DFT results

When trigonal Al3PAsSb (P3m1) is calculated with DFT-LDA, the enthalpy of formation is -0.39 eV per atom.

We ran AM05 on hexagonal manganese diboride (P6/mmm) (under biaxial strain of -3% in the (0001) plane) and found that its net magnetization is 0.00 μB per atom. In the lab, unstrained MnB2 (P6/mmm) shows a saturation moment per atom of 0.19 μB (per Mn atom, corrected for Mn3B4 impurity).

When rhombohedral Rh2ScY4Mg (R-3m) is calculated with SevenNet-l3i5 (machine-learned potential), the average volume per atom is 23.4 Å3/atom.

When cubic AlCd (Fd-3m) is calculated with DFT-LDA, the average volume per atom is 18.9 Å3/atom.